Co3Ir (space group P-6m2) was studied in r2SCAN, where its atomic volume equals 11.9 A^3/atom.

Within r2SCAN, Ca₂La₃Pd₂ (space group C2/m) is found to have a mean Bader effective charge Q_B of Ca of 1.17 e, a mean Bader effective charge Q_B of La of 0.61 e and a mean Bader effective charge Q_B of Pd of -2.09 e.